DFT results

1. Rh5Fe [P4/mmm]: LDA (remark: not the ground state; doubtful: it includes the strain energy of another functional's geometry) E_f 0.01 eV atom⁻¹
2. Rb2CrV4O13 [C2]: PBE+U E_f -2.30 eV atom⁻¹
3. SnSi8C [R3m]: LDA (remark: doubtful: it includes the strain energy of another functional's geometry) E_f 0.29 eV atom⁻¹
4. NaBe4As3 [R-3m]: SevenNet-l3i5 (machine-learned potential) E_f -0.26 eV atom⁻¹
5. AsTaO4 [Cmc21]: LDA (remark: doubtful: it includes the strain energy of another functional's geometry) E_f -2.47 eV atom⁻¹
6. Hg3Cd5S7Se [P3m1]: r2SCAN E_f -0.56 eV atom⁻¹
7. ZrCrRh2 [Pmmm]: r2SCAN E_f -0.57 eV atom⁻¹
8. Hf4Zr2GaBi2 [Amm2]: SCAN+rVV10 E_f -0.48 eV atom⁻¹
9. ScZrBi [I4/mmm]: MACE-MPA-0 (machine-learned potential) E_f -0.50 eV atom⁻¹
10. half-Heusler TiPtSn [F-43m]: MACE-MPA-0 (machine-learned potential) E_f -0.84 eV atom⁻¹
11. ZnSnF6 [R-3]: PET-MAD-S 1.6 (machine-learned potential) E_f -2.70 eV atom⁻¹
12. FePdP [P4/nmm]: rVV10 E_f -0.42 eV atom⁻¹